formula  symmetry  functional  result
BaRhSbO6  P312  r²SCAN  mean electron mass 32.00 electron masses
Al1 Cu1 Pt1  C2/m  r²SCAN  interband ε2 (3 eV) 11; interband ε2 (5 eV) 6.6
Co6 Er1 Ge6  P6/mmm  r²SCAN  field gradient Vzz (Co) -1.97 ×10²¹ V/m²; field gradient's asymmetry (Co) 0.31; quadrupole coupling size (Co) 20.0 MHz; highest NQR line (Co) 4.25 MHz
Hf2 Zn3 Zr3  Immm  r²SCAN  resistivity times mean free path along worst axis 37.3 ×10⁻¹⁶ Ω m²
Rb2NaCeBr6  P21/c  r2SCAN+U  site moments (Ce) 1.00 μB
Bi1 F6 Na1 Rb2  Fm-3m  r²SCAN  gap slope with pressure 27.3 meV/GPa; theoretical gap slope with log volume -1.06 eV; theoretical least direct gap slope with log volume -1.13 eV; hydrostatic bulk modulus 39.0 GPa
Ga2 S1 Se1 Te1  Cc  r2SCAN+rVV10  electron density of states mass 0.24 m_e; effective density of conduction states at 300 K 2.9e+18 per cm³; distance to the next conduction band 0.09 eV; hole mass 1.2 m_e; hole density of states mass 1.5 m_e; effective density of valence states at 300 K 4.4e+19 per cm³
Ba1 In2 Ir1 Mg1  P4/mmm  r²SCAN  net moment 0.1 μB per atom
La1 Pa1 Rb2 S4  P2/m  r2SCAN+rVV10  energy of formation -1.9 eV per atom
Dy1 Ho1 Na2 Te4  P2/m  r2SCAN+rVV10  hole mass (along a) 0.37 m_e; hole mass (along b) 0.38 m_e; hole mass (normal to the ab plane) 2.4 m_e
B5 Be6 Cs1 Na2 O15  C2  r²SCAN  elastic constant (C11) 196 GPa; elastic constant (C12) 44.0 GPa; elastic constant (C13) 73.3 GPa; elastic constant (C22) 214 GPa; elastic constant (C23) 62.5 GPa; elastic constant (C33) 219 GPa
Co1 Se3 Sn1  P2_1/m  r2SCAN+rVV10  states at the Fermi level 0.32 per eV per atom